Task: estimate the DFT (LDA) result for the (10-10) surface of Rh3Sn (P63/mmc) (9.6 Å film).
Answer: calculated VBM–CBM gap 0.00 eV

Q: What does DFT (PBEsol) give for K4NaLiB2P4 (Cm)?
A: The cell volume per atom is 25.1 Å^3/atom.

Q: What does DFT (PBEsol) give for the (11-20) surface of CaPtZn2 (R3m) (4.4 Å film)?
A: The DOS near E_F (about ±0.2 eV) is 0.543 states/eV per atom.

Q: What does hybrid DFT (HSE06) give for a (010)-oriented Ag2MnCr2S6 surface (C2/m) (5.1 Å thick) (remark: doubtful)?
A: The E_surf is 0.69 J/m2.

Task: estimate the DFT (r2SCAN) result for a substitutional Ga impurity at the Al site (Ga_Al) in Ba2WAlO6 (Fm-3m) (1 out of 4).
Answer: DOS near E_F (about ±0.4 eV) 0.475 states/eV per atom

Q: What does DFT (r2SCAN) give for BaPdSe2 (Cmcm)?
A: The mass density is 5.798 g/cc, the mean nearest-neighbour distance is 2.688 angstrom, the a is 7.137 angstrom, the unit cell dimension b is 11.12 angstrom, the c lattice constant is 5.802 angstrom and the avg. distance from Se to its 2 NNs is 2.491 angstrom.

Task: estimate the N12 result for a substitutional Cd impurity at the In site (Cd_In) (site 1 of 2) in Pd12In3Sn (P4/mmm) (1 out of 6).
Answer: DOS near E_F (about ±0.4 eV) 0.741 states/eV per atom

Q: What does hybrid DFT (HSE06) give for a neutral Cu interstitial in Au8CuGe2 (C2/m) (33-atom cell, from the pure elements) (remark: doubtful: it includes the strain energy of another functional's geometry)?
A: The E_form is 0.05 eV.

Q: What does DFT (PBEsol) give for Ni2Cu4Sn7Sb (Pm) (remark: doubtful: the cell and its end members may not have kept one structure)?
A: The ΔE_mix vs. R-3m NiCu2Sn4 and R-3m NiCu2Sb4 is 6.786 meV atom⁻¹.

Task: estimate the DFT (r2SCAN) result for a neutral Mn-on-Pt antisite in ZrMnPt2 (P4/mmm) (32-atom cell).
Answer: mean radial displacement of the defect's first coordination shell (positive outward) -0.004 angstrom and maximum atomic displacement in the host lattice 0.029 angstrom

Task: estimate the DFT (PBEsol) result for Y2RuCo (Fm-3m).
Answer: bulk modulus B 114 GPa

Task: estimate the TM result for a two-dimensional crystal of VTe4 (P4/nbm) (2 ML).
Answer: work function Φ 4.91 eV